Compound, Symmetry, System, Functional, Remark, Result
bare monoclinic ZrO2(-111), -, "intact adsorbed MoOCl4, coverage 0.75 per nm²", r2SCAN on r2SCAN+rVV10 geometries, "partly dissociated, with a bond stretched by over 18%", vacuum level with the adsorbate relative to that of the adsorbate-free surface 0.81 eV
bare Si(001)-2×1, -, "band of the Si-H stretch of SiH bonded to Ge and two Si (one mode per cell) at the reacting site after the step SiHCl3(g) → SiCl3* + H* (at the two atoms of one dimer (bare Si and bare Ge)), lateral cell size 2.4 nm²", GGA-PBEsol, not checked against measurements; the product may have lower forms, "integrated IR absorption intensity per cell, polarised along the surface normal 6.2 km/mol"
a Si dangling bond (backed by three O) near the interface of SiO2 on Si0.75Ge0.25(110) strained to Si, -, "4.3 Å into the amorphous SiO2 from interface 2, total charge 0, reaction: Si-Cl + H2O → Si-OH + HCl", HISS + transition-state theory with a kT/h prefactor, one path at one site in one model; an end point may not be fully relaxed; not checked against measurements, common logarithm of the zero-point-corrected back-reaction rate in s⁻¹ at 125 °C 4.8; common logarithm of the zero-point-corrected back-reaction rate in s⁻¹ at 400 °C 8.4
a Ge dangling bond (backed by two Si and one Ge) with added OH near the interface of SiO2 on relaxed Si0.5Ge0.5(001), -, 0.9 Å into the Si0.5Ge0.5 from interface 1, HISS, "one site in one model; the site was built around H, so may be tight; a lower structure may be missing; not checked against measurements", "passivation reaction energy (negative = exothermic) with O2 and H2 molecules as reservoirs, EF at mid-gap of Si0.5Ge0.5 -3.70 eV; reaction energy for defect + H2O → passivated defect + 1/2 H2 (negative if exothermic), Fermi level at midgap of Si0.5Ge0.5 -0.94 eV"
the reaction SiH2Cl2* → SiH2Cl* + Cl* on Si-terminated Mo3Si(110) precovered with 8.9 Cl per nm², -, 1.35 nm² cell, optB88-vdW//rev-vdW-DF2, "the same calculation in rev-vdW-DF2 missed its lab check on clean surfaces' barriers; it may split as it lands; the layer rearranges into a higher form than its reference, and a lower one may exist; DFT didn't follow the whole path", "forward barrier Ea,fwd, referenced to the adsorbed reactant 3.14 eV"
ZnO, -, "aluminum at the zinc position (Al_Zn), charge +1, C3v symmetry, local vibrational mode: the 3rd highest of 5, mostly of atoms other than the defect's Al", RPBE at r2SCAN's lattice, "its lab check passed, but had no case like this", harm. freq. 655 cm^-1
8-formula-unit SrHfO3 perovskite supercell with 1 Na substituted for Sr and 1 F for O, -, "min-energy config. found, stress = 0, SG Pm, axes apc ≤ bpc ≤ cpc", r2SCAN+rVV10, this method missed its lab check; its force constants are noisier than usual, soft-mode frequency along the a axis 196 cm^-1; frequency of the soft mode polarized along b 136 cm^-1; soft-mode wavenumber along c 232 cm^-1; soft-mode fraction of the ionic dielectric constant along a 0.10; soft-mode dielectric strength normalised to the sum over all polar phonons (E ∥ b) 0.16; fractional soft-mode contribution to ε_ion along c 0.10
regular Al atom (as a self-trapping site) near the interface of amorphous Al2O3 on amorphous InGaZn4O7, -, "2.2 Å into the amorphous Al2O3 from interface 2, at a site bonded to 4 O, Fermi level at the VBM of amorphous InGaZn4O7", HISS, one site in one model; not checked against measurements, "formation energy from the neutral site as built, charge 0 0.00 eV"
clean anatase TiO2(101), -, "F atom (bonded to C; one of 5 alike) of intact adsorbed hexafluoroacetylacetone (enol), surface coverage 0.86 nm⁻²", HSE06 ΔSCF on r2SCAN+rVV10 geometries, "its lab check passed, but had no case like this; at best metastable, as a reacted form is lower", "F 1s binding energy (referenced to the vacuum level of the adsorbate-free surface, calibrated to one measured line) 693.72 eV"
"TiN(111) with Ti termination, clean", -, "etch step CH3Cl(g) → CH3 (on 3 Ti) + Cl (on 3 Ti) (CH3Cl breaking its C-Cl bond), lateral cell area of 0.93 nm²", r2SCAN+rVV10, not checked against measurements; its electronic state is in doubt; r2SCAN+rVV10's magnetism here may be an artefact, "adsorption energy E_ads prior to reaction, with negative values for exothermic adsorption -0.71 eV; energy change from the separated reactants to the product -4.78 eV"
Al vacancy close to the SiO2/Al0.25Ga0.75N interface for the two polar orientations of Al0.25Ga0.75N, -, "5.9 Å into the Al0.25Ga0.75N from interface 1, the metal face, (0001), of Al0.25Ga0.75N against SiO2, at a site bonded to 4 N, Fermi level at the VBM of Al0.25Ga0.75N, against fcc Al", HSE06, one site in one model; the defect moves or rebonds away from this site; includes a wider rearrangement of the stack; not converged with the cell's size; an unsure charge correction; a hybrid's energy for a metal is a doubtful reference; not checked against measurements, "formation energy, charge state +4 6.20 eV"
NiSi, Pnma, hafnium at the silicon position (Hf_Si), r²SCAN, not checked against measurements, dissolution energy of Hf with elemental bulk Hf and Si as reference states 0.74 eV
VN, P-6m2, "vacancy-assisted gallium migration, occupying the V lattice site, associated with a missing V atom", PBEsol on r2SCAN geometries, the same calculation in r2SCAN missed its lab check; a structure wasn't relaxed in its final electronic state, diffusion activation energy at constant vacancy concentration 2.21 eV
β-Ga2O3, C2/m, "calcium–vacancy defect pair (Ca_Ga–V_Ga), Ga sites with 4 O at avg. 1.84 Å and 6 O at avg. 2.00 Å, spin moment 2 μB for charge +2 and 1 μB for charge +1, metastable state at charges +2 and +1", r²SCAN, "one charge is never the lowest (negative U); the same atoms are lower as another defect; may be a broken-symmetry spin state; one charge would lose its carrier to a band; the host also self-traps holes; from an extrapolated curve; such barriers missed their lab check, and real ones can be far lower", Marcus barrier for hole capture in charge state +1 0.35 eV
individual W atom on the (0001) surface of Ti, -, -, transition-state theory on PBEsol, the same calculation in r2SCAN+rVV10 missed its lab check on barriers; the program warned about an electronic state; functionals disagree on its spin, per-path rate constant for hopping in the lowest-barrier direction at 25 °C 1.4e+09 s⁻¹; per-path rate constant for hopping in the lowest-barrier direction at 100 °C 5.6e+09 s⁻¹; per-path rate constant for hopping in the lowest-barrier direction at 250 °C 2.8e+10 s⁻¹; per-path rate constant for hopping in the lowest-barrier direction at 400 °C 6.8e+10 s⁻¹
formation of P(O)(OH)2(OGa(OH)2(H2O)) and Si(OH)4 from H3PO4 and Si(OH)3(OGa(OH)2(H2O)) in water, -, "1 M in pure H2O, no dissociation, no explicit solvent waters", DLPNO-CCSD(T)/CBS//B3LYP-D4 plus ωB97M-V/SMD solvation, checked against only a few measurements, ΔG_rxn at 25 °C -24.0 kJ mol⁻¹
RuSi, Pm-3m, Cd_i diffusion, r²SCAN, -, QTAIM (Bader) net atomic charge of Cd at the saddle point -0.22 e; magnetic moment of Cd at the transition state 0 Bohr magnetons; transition-state relaxation volume 35.1 Å3; closest Cd-Si contact in the saddle-point configuration 2.26 Å; closest Cd-Ru contact in the saddle-point configuration 2.41 Å
ordered AlSb0.75As0.25, P-43m, "iodine at the antimony position (I_Sb), ordered alloy", HSE06, a charge may not be stable, "ZPL position for hole capture by a center of charge +1 1.17 eV; Franck-Condon shift dFC for capture of a hole by a center of charge +1 0.57 eV; average phonon energy for hole capture in charge state +1 19 meV; HR factor S, lower limit (h⁺ capture, charge state +1) 29.5; ΔEb (classical, nonradiative hole capture, q = +1) 0.16 eV; Eem (radiative h⁺ capture, initial charge +1) 0.60 eV"
amorphous phase of In-Ga-Zn-O with 1:1:4 cation stoichiometry, -, "O atom (bonded to 2 In and 2 Zn; 3.23 Å from the defect) at an O vacancy (charge 0; the missing O was bonded to 2 In and 2 Zn; nearest metals In at 1.5 Å, Zn at 1.8 Å, Zn at 2.2 Å, Ga at 3.0 Å and In at 3.1 Å)", r²SCAN, such values missed their lab check; a learned potential made the glass, NQCC C_Q for ¹⁷O -2.11 MHz; quadrupole asymmetry parameter η 0.65
HfSiO4, I41/amd, "aluminum–lanthanum defect pair (Al_Si–La_Hf), charge -1, spin 1/2, about C1 symmetry, nucleus: La with 8 O at 2.30 to 2.48 Å, part of the defect, 4.8 Å from the atom with the most spin", DD-PBE0 on HSE06 geometries, the isotropic part lacks core polarization, A_iso(¹³⁹La) 27.6 MHz; ¹³⁹La dipolar hyperfine term A_dip (A∥ = A_iso + 2A_dip) 11.0 MHz
the reaction Ru(acac)3* → Ru(CH3C(O)CC(CH3)O)(acac)2* + H* on Al-terminated RuAl(100) precovered with 1.9 CH3CH(CH2)CH3 per nm², -, "1.61 nm² cell, acac: acetylacetonate", optB88-vdW//rev-vdW-DF2, the same calculation in rev-vdW-DF2 missed its lab check on clean surfaces' barriers, "forward barrier Ea,fwd, referenced to the adsorbed reactant 2.32 eV; ΔETS relative to the clean surface (gas-phase reference for both) -0.08 eV"
β-SiC, -, "silver at the silicon position (Ag_Si), 3C polytype, charge 0, spin 3/2, about Td symmetry, nucleus: Si with 4 C at 1.88 to 1.89 Å, 5.34 Å from the atom with the most spin, mean of 12 alike", DD-PBE0 on HSE06 geometries, the isotropic part lacks core polarization, A_iso(²⁹Si) 0.69 MHz; anisotropic ²⁹Si hyperfine constant b (A∥ = a + 2b) -0.12 MHz
aqueous [Rh(C3H4N2)(OH)(H2O)4]²⁺ ion, -, "octahedral, singlet, ligand bound by 1 ring N, protonated at ring N; ligand, in any protonation state: imidazole", ωB97M-V/SMD//B3LYP-D4 with no outer waters, -, IAO charge on Rh 1.34 e; intrinsic atomic orbital charge on the imidazole ligand 0.36 e; average net charge per water ligand from IAO population analysis 0.20 e; IAO partial charge of the OH ligand -0.52 e; highest IAO charge on any H atom 0.449 e
wurtzite GaN, P63mc, "Be on Ga's site next to Mn on Ga's site, charge +1, spin 1, about Cs symmetry, nucleus: N with 1 Mn at 1.83 Å and 3 Ga at 2.02 to 2.04 Å, 1.83 Å from the atom with the most spin, mean of 2 alike", HSE06, -, isotropic ¹⁴N hfcc -3.33 MHz; ¹⁴N dipolar HFCC A_dip (A∥ = A_iso + 2A_dip) -2.39 MHz; ¹⁴N quadrupole coupling constant e²qQ/h 1.24 MHz; η 0.22; Voronoi spin population of the atom -0.064 electrons; atomic s spin population ρs (PAW sphere) -0.004 electrons